{"compound": "H₂O₂ over Ir(111) partly covered by a (2×2) O adlayer of one-quarter monolayer in fcc threefold hollows", "system": "coverage 0.98 × 10¹⁴ cm⁻², molecular state", "method": "rev-vdW-DF2", "remark": "at best metastable, as a reacted form is lower in r2SCAN+rVV10", "minimum O-Ir distance between adsorbate O and surface Ir [Å]": 2.21}